Crystal, Space group, Case, Functional, Result
CdMnTe2, Cmmm, "Bi substituting for Te (next to 4 Cd and 2 Mn), 1 in 16", DFT (PBE), lattice constant a 8.406 Å; lattice constant b 12.06 Å; lattice constant c 4.215 Å; mean distance from the doped site to its 6 nearest neighbours 3.033 Å; change in volume per atom 0.328 %
YBiAl2O6, "R32, #155", -, DFT (PBE), lattice constant a 5.362 Å; lattice constant c 12.93 Å